First-principles data

At the r2SCAN meta-GGA level, vacant O site near the boundary between non-crystalline Al2O3 and non-crystalline InGa3Zn2O8 (d = 4.2 Å from interface 1 into a-Al2O3, local coordination 4 × Al) (remark: one site in one model; one charge is only metastable; a lower structure may be missing; the same calculation in HSE06 missed its lab check) shows an E(+2/+1) − EV, with EV of amorphous InGa3Zn2O8 of 3.45 eV and an E(+2/0) − EV, with EV of amorphous InGa3Zn2O8 of 2.94 eV.